crystal  symmetry  case  functional  remark  surface energy [J/m²]
(100)-oriented orthorhombic OsB<sub>2</sub> surface  Pmmn, No. 59  4.3 Å film  r²SCAN  doubtful: it includes the strain energy of another functional's geometry  2.8
GaAlNAs  P3m1  (11-20) surface, 5.3 Å film  LDA  doubtful: it includes the strain energy of another functional's geometry  0.6
Co2NiSi6  P-3m1  (11-20) surface, 3.8 Å film  PET-OMat-S (machine-learned potential)  -  1.5
(110)-oriented fluorite-type CoSi<sub>2</sub> surface  -  9.4 Å film  r²SCAN  doubtful: it includes the strain energy of another functional's geometry  2.0
(11-20)-oriented MgZnTe<sub>2</sub> surface  R3m, No. 160  8.8 Å film  CHGNet 0.3.0+D3(BJ) (machine-learned potential)  -  0.3
ZrWN2  P-6m2  (11-20) surface, 3.6 Å film  r2SCAN+rVV10  doubtful: it includes the strain energy of another functional's geometry  1.6
CsMnP  P4/nmm  (100) surface, 5.7 Å film  MACE-MPA-0 (machine-learned potential)  -  0.4
(10-10)-oriented PdNi surface  R-3m, No. 166  5.3 Å film  CHGNet 0.3.0 (machine-learned potential)  -  1.4
Sc3InAlN5  I4mm  (110) surface, 6.7 Å film  GGA-PBE  doubtful: it includes the strain energy of another functional's geometry  0.9
(111)-oriented cubic Pt<sub>3</sub>Al surface  -  8.9 Å film  GGA-PBEsol  -  2.0
(11-20)-oriented NaSnP surface  P6<sub>3</sub>mc, No. 186  3.9 Å film  r²SCAN  -  0.5
(010)-oriented Ga<sub>4</sub>PAs<sub>2</sub>Sb surface  Cm, No. 8  8.2 Å film  PET-OMat-S (machine-learned potential)  -  0.5
(11-20)-oriented Ga<sub>2</sub>AlN<sub>3</sub> surface  P3m1, No. 156  6.4 Å film  WC  doubtful: it includes the strain energy of another functional's geometry  2.1
(001)-oriented Th2S3-type Ti<sub>2</sub>O<sub>3</sub> surface  -  16.4 Å film  SevenNet-l3i5 (machine-learned potential)  -  1.6
(110)-oriented cubic K<sub>2</sub>SiF<sub>6</sub> surface  Fm-3m, No. 225  11.7 Å film  SevenNet-0 (machine-learned potential)  -  0.2
ScAu2  I4/mmm  (001) surface, 13.2 Å film  PET-OMAD-S (machine-learned potential)  -  1.6